Calculated properties

## InP (F-43m), Ga on P's site at the perfect screw dislocation, Burgers vector 1/2⟨110⟩, line along ⟨110⟩, core structure: glide set, reconstructed with a double period, one defect per 16.7 Å of line
r2SCAN results
distance from Ga to its nearest atom (in the bulk, charge 0): 2.62 Å
Löwdin charge of Ga (in the bulk, charge 0): -0.33 e
Hirshfeld moment of Ga (in the bulk, charge 0): 0.50 μB
relaxation volume (in the bulk, charge 0): 8.8 Å³